DFT results

Hf3MoSSe5Te2 (space group Pm, No. 6)
functional: LDA
remark: doubtful: it includes the strain energy of another functional's geometry
enthalpy of mixing ΔH_mix from the Pm end members Mo4SSe5Te2 and Hf4SSe5Te2: 17.31 meV/atom